DFT-LDA run on La2RhNi8Al (space group Cmmm) finished: DOS within ~0.4 eV of E_F = 1.039 states/eV per atom
r2SCAN meta-GGA run on ScZr2Au6 (space group C2/m), (010) surface, 7.7 Å film finished: DOS within ~0.2 eV of E_F = 0.511 states/eV per atom